| formula | case | functional | shortest Al-Al distance in the cluster [Å] | shortest interatomic distance to O in the surface [Å] | net Hirshfeld spin moment of the cluster [μB] | cluster–support adhesion energy, E_adh (gas-phase cluster fixed in the adsorbed geometry as reference, positive for binding) [eV] |
|---|---|---|---|---|---|---|
| Al_3 cluster on the hydroxylated (1̄11) surface of monoclinic HfO₂ with 2.3 nm⁻² terminal OH and 2.3 nm⁻² bridging OH | most stable 3D or vertical isomer | r²SCAN+rVV10 | 2.49 | 1.87 | 0.6 | 3.42 |